Computed values

orthorhombic ordered W0.5Mo0.5O3 (Pmc2_1)
functional: rev-vdW-DF2
hole eff. mass (directional harmonic avg.): 1.752 mₑ

monoclinic Ge1 N4 Sn2 (Pm)
functional: GGA-PBEsol
remark: doubtful
hole eff. mass (directional harmonic avg.): 1.903 mₑ